compound, symmetry, system, method, V/N [Å3/atom]
PdNi, "P4/nmm, No. 129", 2/2 SL, GGA-PBEsol, 12.6